DFT results

We ran AK13 on monoclinic C₂H₁₀BN (P2₁/c) (under 3 GPa pressure) and found that its computed min. direct gap is 9.528 eV.
When rhombohedral LiTmSe₂ (R3̄m) is calculated with SevenNet-l3i5 (machine-learned potential), the G_Hill is 19.58 GPa, the polycrystalline Young's modulus (Hill) is 50.43 GPa, the elastic modulus C11 is 85.03 GPa, the elastic modulus C12 is 27.66 GPa, the elastic modulus C13 is 19.75 GPa and the elastic modulus C33 is 59.26 GPa.
When monoclinic ZnBH₅ (C2/c) is calculated with DFT (PBEsol) (remark: doubtful), the hole effective mass (harmonic mean over directions) is 0.969 m₀.
We ran r2SCAN+D3(BJ) on CaBi4O6Br2 (I4/mmm) and found that its heat of formation is -1.63 eV/atom.